DFT results

strained cells' levels (r2SCAN, without spin-orbit coupling) gives O4PbZr in I4_1/a an electron DP constant of 4.0 eV.